At the r²SCAN level, carbon (Fd-3m) (shear plane (111), shear direction [11-2], constant isotropic confining pressure 8 GPa, all other stresses relaxed, stress and strain zeroed after pressurization) shows a stiffness of the softest long-wavelength acoustic wave (at 28% shear strain) of 110.8 GPa. According to r²SCAN, elemental rhodium (Fm-3m) ((110)[001] shear loading, all other σij = 0) (remark: run without spin, though a magnetic state lies lower at the highest stress; past the first instability in r2SCAN) has a stiffness of the softest long-wavelength acoustic wave (at 14% shear strain) of 40.1 GPa and a stiffness of the softest long-wavelength acoustic wave (at 24.5% shear strain) of -16.3 GPa. At the r²SCAN level, aluminium (Fm-3m) (tensile loading in the [210] direction, uniaxial stress state) shows a stiffness of the softest long-wavelength acoustic wave (at 10% tensile strain) of 6.2 GPa. According to r²SCAN, ruthenium monoaluminide (Pm-3m) ((001)[100] shear loading, all other σij = 0) has a stiffness of the softest long-wavelength acoustic wave (at 14% shear strain) of 69.7 GPa. According to r²SCAN, gallium mononitride (P6_3mc) (wurtzite, (0001)[1-100] shear at a fixed hydrostatic pressure of 4 GPa, other stress components relaxed, stress and strain relative to the hydrostatic state) has a stiffness of the softest long-wavelength acoustic wave (at 31.5% shear strain) of 11.8 GPa. At the r²SCAN level, boron nitride (F-43m) ((111)[1-10] shear loading, all other σij = 0) shows a stiffness of the softest long-wavelength acoustic wave (at 28% shear strain) of 80.2 GPa. At the r²SCAN level, aluminum(III) oxide (R-3c) (corundum phase, (0001) biaxial tension, equal in-plane strains, relaxed along the plane normal) (remark: past the first instability in r2SCAN) shows a stiffness of the softest long-wavelength acoustic wave (at 16% biaxial strain) of -21.8 GPa. According to r²SCAN, elemental ruthenium (P6_3/mmc) ((10-10)[-12-10] shear loading, all other σij = 0) has a stiffness of the softest long-wavelength acoustic wave (at 10.5% shear strain) of 119.2 GPa. According to r²SCAN, trisilicon tetranitride (P6_3/m) (β-Si3N4 structure, uniaxial strain perpendicular to (11-20), in-plane lattice parameters fixed) has a stiffness of the softest long-wavelength acoustic wave (at 18% tensile strain) of 66.7 GPa. At the r²SCAN level, AuAl2 (Fm-3m) (fluorite-type structure, in tension along [110], other stresses relaxed) shows a stiffness of the softest long-wavelength acoustic wave (at 15% tensile strain) of 10.9 GPa. According to r²SCAN, TiN (Fm-3m) (in tension along [210], other stresses relaxed) (remark: past the first instability in r2SCAN) has a stiffness of the softest long-wavelength acoustic wave (at 12.5% tensile strain) of 50.0 GPa. According to r²SCAN, aluminium arsenide (F-43m) (tensile loading in the [111] direction, uniaxial stress state) has a stiffness of the softest long-wavelength acoustic wave (at 15% tensile strain) of 20.2 GPa. According to r²SCAN, Al3Sc (Pm-3m) (L12 structure, in tension along [100], other stresses relaxed) (remark: past the first instability in r2SCAN) has a stiffness of the softest long-wavelength acoustic wave (at 15% tensile strain) of 0.5 GPa and a stiffness of the softest long-wavelength acoustic wave (at 25% tensile strain) of 7.5 GPa. According to r²SCAN, Ge (Fd-3m) (in shear on (110) along [1-10], other stresses relaxed) has a stiffness of the softest long-wavelength acoustic wave (at 24.5% shear strain) of 7.6 GPa. According to r²SCAN, elemental silicon (Fd-3m) (under equibiaxial tensile strain in the (111) plane, relaxed along the normal) has a stiffness of the softest long-wavelength acoustic wave (at 16% biaxial strain) of 27.4 GPa. According to r²SCAN, GaAs (F-43m) (in uniaxial strain normal to (111), lateral lattice held) has a stiffness of the softest long-wavelength acoustic wave (at 9% tensile strain) of 26.4 GPa and a stiffness of the softest long-wavelength acoustic wave (at 12% tensile strain) of 23.6 GPa. According to r²SCAN, Ag (Fm-3m) (in tension along [110], other stresses relaxed) has a stiffness of the softest long-wavelength acoustic wave (at 6.2% tensile strain) of 3.5 GPa. At the r²SCAN level, iridium (Fm-3m) (under equibiaxial tensile strain in the (100) plane, relaxed along the normal) (remark: past the first instability in r2SCAN) shows a stiffness of the softest long-wavelength acoustic wave (at 8% biaxial strain) of 52.4 GPa and a stiffness of the softest long-wavelength acoustic wave (at 10% biaxial strain) of -8.7 GPa. According to r²SCAN, CoSi2 (Fm-3m) (fluorite-type structure, in biaxial tension in (110), equal strains in the plane, free along its normal) has a stiffness of the softest long-wavelength acoustic wave (at 4% biaxial strain) of 24.6 GPa. According to r²SCAN, NiSi (Pnma) (MnP-type structure, axes b < a < c, in tension along [100], other stresses relaxed) has a stiffness of the softest long-wavelength acoustic wave (at 3.8% tensile strain) of 21.9 GPa. According to r²SCAN, LiTaO3 (R3c) (LiNbO3-type structure, in biaxial tension in (10-10), equal strains in the plane, free along its normal) (remark: past the first instability in r2SCAN) has a stiffness of the softest long-wavelength acoustic wave (at 6% biaxial strain) of -3.6 GPa and a stiffness of the softest long-wavelength acoustic wave (at 8% biaxial strain) of -29.5 GPa. According to r²SCAN, copper (Fm-3m) (stretched along [100] with all other stress components relaxed to a constant 4 GPa hydrostatic pressure, stress and strain in excess of their hydrostatic values) (remark: past the first instability in r2SCAN) has a stiffness of the softest long-wavelength acoustic wave (at 10% tensile strain) of -2.5 GPa, a stiffness of the softest long-wavelength acoustic wave (at 12.5% tensile strain) of -8.3 GPa, a stiffness of the softest long-wavelength acoustic wave (at 20% tensile strain) of -21.9 GPa and a stiffness of the softest long-wavelength acoustic wave (at 32.5% tensile strain) of -33.4 GPa. At the r²SCAN level, ceric oxide (Fm-3m) (fluorite structure, (001)[110] shear, other stress components relaxed) shows a stiffness of the softest long-wavelength acoustic wave (at 17.5% shear strain) of 34.9 GPa and a stiffness of the softest long-wavelength acoustic wave (at 21% shear strain) of 26.6 GPa. According to r²SCAN, calcium difluoride (Fm-3m) (fluorite structure, (111)[11-2] shear, other stress components relaxed) has a stiffness of the softest long-wavelength acoustic wave (at 14% shear strain) of 17.8 GPa. At the r²SCAN level, W (Im-3m) (in uniaxial strain normal to (100), lateral lattice held) (remark: past the first instability in r2SCAN) shows a stiffness of the softest long-wavelength acoustic wave (at 18% tensile strain) of 17.7 GPa, a stiffness of the softest long-wavelength acoustic wave (at 21% tensile strain) of -4.9 GPa and a stiffness of the softest long-wavelength acoustic wave (at 24% tensile strain) of -32.8 GPa. According to r²SCAN, ZnO (P63mc) (wurtzite structure, in shear on (11-22) along [-1-123], other stresses relaxed) has a stiffness of the softest long-wavelength acoustic wave (at 21% shear strain) of 7.5 GPa. At the r²SCAN level, lithium metaniobate (R3c) (structure type LiNbO3, tensile axis ∥ [0001], other σij = 0) shows a stiffness of the softest long-wavelength acoustic wave (at 10% tensile strain) of 8.7 GPa. At the r²SCAN level, tantalum(III) nitride (P-6m2) (WC-type phase, under pure shear stress on (10-11) along [-12-10]) shows a stiffness of the softest long-wavelength acoustic wave (at 17.5% shear strain) of 16.2 GPa. At the r²SCAN level, tungsten silicide (I4/mmm) (C11b-type, stress-relaxed [100] tensile test, constant hydrostatic P = 8 GPa, stress and strain referenced to the unstretched crystal at P) (remark: past the first instability in r2SCAN) shows a stiffness of the softest long-wavelength acoustic wave (at 15% tensile strain) of 25.7 GPa. According to r²SCAN, indium monophosphide (F-43m) (tensile loading in the [211] direction, uniaxial stress state) has a stiffness of the softest long-wavelength acoustic wave (at 17.5% tensile strain) of 7.3 GPa. According to r²SCAN, silicon(IV) oxide (P3_121) (α-quartz type, under purely uniaxial tensile stress along [2-1-10]) has a stiffness of the softest long-wavelength acoustic wave (at 22.5% tensile strain) of 22.2 GPa, a stiffness of the softest long-wavelength acoustic wave (at 30% tensile strain) of 15.0 GPa and a stiffness of the softest long-wavelength acoustic wave (at 32.5% tensile strain) of 16.4 GPa. At the r²SCAN level, gallium sesquioxide (C2/m) (monoclinic β-Ga₂O₃ type, a > c > b, β = 104°, strained along the (001) normal with no transverse strain) shows a stiffness of the softest long-wavelength acoustic wave (at 7.5% tensile strain) of 16.2 GPa and a stiffness of the softest long-wavelength acoustic wave (at 9% tensile strain) of 4.4 GPa.